crystal, symmetry, case, method, remark, result
HfO₄Zr, "Pc, no. 7", "F_O-F_O complex, polar orthorhombic phase, Hf and Zr in alternate (001) planes, charge -1, spin 1/2, on the O site with 1 Hf and 2 Zr at a mean 2.11 Å and the O site with 1 Hf and 2 Zr at a mean 2.11 Å, about C1 symmetry, nucleus: O with 2 Hf at 2.12 to 2.23 Å and 2 Zr at 2.12 to 2.26 Å, 3.85 Å from the atom with the most spin", PBEsol on HSE06 geometries, this charge is never the stable one, ¹⁷O Fermi contact term -7.24 MHz; anisotropic part b of the ¹⁷O hyperfine interaction (A∥ = a_iso + 2b) -3.95 MHz; electric quadrupole interaction constant eQV_zz/h of O-17 -1.48 MHz; Voronoi atomic spin population ρ 0.060 electrons
a-Al₂O₃ on a-InGaZn₄O₇, -, Zn atom (bonded to 2 O at 1.96 to 2.09 Å and 1 Ga at 2.38 Å; 1.7 Å from the defect's centre; 0.1 Å into the amorphous Al2O3 from the interface) at an O vacancy (charge 0; 1.0 Å into the amorphous InGaZn4O7 from the interface) in a stack, r²SCAN ΔSCF on HSE06 geometries, atoms' shifts narrowly missed their lab check; one small model of the interface; includes a wider rearrangement of the stack; atoms move off their sites, ΔE_B(Zn 2p) relative to the same atom in the defect-free system 0.24 eV
Au(111) with 0.9 F per nm² on its terrace, -, "etch step *AuF + *F → AuF2(g) (the Au is an adatom, and takes F from the terrace), 1.16 nm² cell", r²SCAN+rVV10, -, Bader charge of the reacting F atom at the transition state -0.65 e
reaction Ru(C2H5)Cp(CO)* → Ru(C2H5)(Cp)* + CO* on Ru(10-15), -, -, harmonic transition-state theory on RPBE//rev-vdW-DF2, "an adsorbate's ring lies on the surface, and has nearly left its metal", log10 k_fwd (s⁻¹) at 200 °C 12.0; log10 k_fwd (s⁻¹) at 300 °C 12.0; log10 k_fwd (s⁻¹) at 400 °C 12.1; log10 of the reverse reaction rate per site in s⁻¹ at unit coverages and 300 °C 13.1
In₂O₃ (amorphous), -, "O atom (bonded to 4 In; 3.92 Å from the defect) at an O vacancy holding one H (charge -1; as H on metal; the missing O was bonded to 4 In; nearest metals In at 1.9 Å, In at 2.2 Å, In at 2.4 Å, In at 2.4 Å and In at 3.4 Å)", HSE06 on r²SCAN geometries, "such values missed their lab check; a learned potential made the glass; it may ionize in a larger cell; metals trap two of the electrons, and in HSE06 such forms are almost never as stable as charge +1; includes a lasting rearrangement of the glass; the sign means little, as η is near 1", oxygen-17 quadrupolar coupling C_Q 2.89 MHz
"Si(100)-(2×1) with two F atoms per dimer, one at each end", -, "surface F atom (bonded to Ti of the adsorbate; 0.4 Å above the adsorbate-free surface's top heavy atom) beside reacted Ti(NMe2)4 (split into C6H18FN3Ti (with F from the slab, with no bond to the surface) and C2H6N (on Si)), adsorbate coverage of 0.85 per nm²", r²SCAN ΔSCF on r²SCAN+rVV10 geometries, "its lab check passed, but had no case like this; other products may be lower", "F 1s core-level binding energy (CLBE, from the surface's pre-adsorption vacuum level, aligned to one measured peak) 690.01 eV"
gaseous TiCl(OEt), -, name: chloro(ethoxo)titanium, binary-encounter-Bethe (BEB) theory on G0W0 levels//ωB97X-D3(BJ), not checked against measurements, maximum total electron-impact ionization cross section 15.3 Å²; incident electron energy at maximum ionization cross section 75 eV
4H-CSi, -, "Be_Si-P_Si complex, polytype 4H, total charge Q = -1, local symmetry Cs", PBEsol at r²SCAN's lattice, -, average distance between the defect P atom and 3 neighboring C atoms 1.807 Å
cubic GaP, -, "Cd_Ga-Vac_P complex, charge +2, atom: Cd with 3 P at 2.45 Å, part of the defect", HSE06 ΔSCF on r²SCAN geometries, "such values missed their lab check, which had only other elements; one k-point can split like atoms by about 0.3 eV", ΔE_B(Cd 3d) relative to Cd_Ga (q = -1) 1.52 eV
InGaZnO₄ in a low-density amorphous state at 5.24 g/cm³, -, "O atom (bonded to 1 In, 1 Ga and 1 Zn; 3.94 Å from the defect) at interstitial H (charge +1; as a hydroxyl; nearest metals Zn at 2.5 Å, Zn at 2.6 Å, Ga at 3.3 Å, Zn at 3.4 Å and In at 3.4 Å)", HSE06 on r²SCAN geometries, such values missed their lab check; a learned potential made the glass; includes a lasting rearrangement of the glass, oxygen-17 quadrupolar coupling C_Q 4.95 MHz
cubic O₃Y₂, "Ia3̄, no. 206", "F_O-Ge_Y complex, charge -2, on the Y site with 6 O at 2.25 to 2.33 Å, atom: F with 3 Y at 2.20 to 2.38 Å and 4 O at 2.75 to 2.82 Å, part of the defect", DFT (r2SCAN), -, net Bader charge on F in the ground state -0.85 e
bond scission step Co(CH₂CHCH₂)(CO)₃* → Co(CH₂CHCH)(CO)₃* + H* on the Co/Si-terminated (100) facet of CoSi at an initial coverage of 6.4 Cl* per nm², -, supercell area of 1.56 nm², RPBE//rev-vdW-DF2, "the barrier may be too high, as the path starts above the reactants' lowest state; the surface itself rearranges; the layer rearranges into a higher form than its reference, and a lower one may exist; any barrier to entering the layer is left out", E_TS − E(gas-phase reactant) 2.73 eV
amorphous In-Ga-Zn oxide (In:Ga:Zn = 1:4:1), -, "Ga atom (bonded to 4 O; 3.58 Å from the defect) at an O vacancy holding one H (charge +1; as H on metal; the missing O was bonded to 3 Ga; nearest metals Ga at 1.7 Å, Ga at 1.9 Å, Ga at 2.4 Å, Ga at 3.6 Å and Ga at 3.8 Å)", LAK on r²SCAN geometries, such values missed their lab check; a learned potential made the glass, ⁷¹Ga C_Q -22.7 MHz
gaseous MoCp2Cl2, -, name: dichlorobis(cyclopentadienyl)molybdenum, binary-encounter-Bethe (BEB) theory on G0W0 levels//ωB97X-D3(BJ), not checked against measurements, Maxwellian-averaged ionization rate coefficient at an electron temperature of 2 eV 2.1e-15 m³/s; Maxwellian-averaged ionization rate coefficient at an electron temperature of 3 eV 1.3e-14 m³/s; Maxwellian-averaged ionization rate coefficient at an electron temperature of 5 eV 6.8e-14 m³/s; Maxwellian-averaged ionization rate coefficient at an electron temperature of 10 eV 3e-13 m³/s
"SiHF₂-SiH₃ + CH3CO3H + HF in water, oxidation at the Si-Si bond (cluster model of silicon)", -, "extra explicit H2O: 3, etchant: 1 M and preassociated, oxidation: multistep", r²SCAN-D4/SMD//B3LYP-D4, this method missed its lab check, "free energy of activation ΔG_act (25 °C, max. rise from reactants or any prior minimum) 23.8 kJ mol⁻¹; log₁₀(k_TST/s⁻¹) per bond (25 °C, [preassociated etchant] = 1 M) 8.6"
the gas-phase ligand exchange MoCp2Cl2 + AlCl3 → MoCpCl3 + AlCpCl2, -, -, ωB97M-V//ωB97X-D3(BJ), not checked against measurements; spin-contaminated, 298 K enthalpy of the transition structure for elementary step 2 of 2 on the singlet PES relative to infinitely separated reactants 79.8 kJ mol⁻¹